According to DFT-PBE, PdPt2Ni (Pmmm) (-2.4% uniaxial strain along [010]) has a longest distance from Pd to its first shell of neighbours of 2.806 Å and a mean transverse strain of 1.005 %.
At the DFT-r2SCAN level, Sn4Ge2HfSiO16 (No. 69) shows an electron effective mass of 0.27 m_e.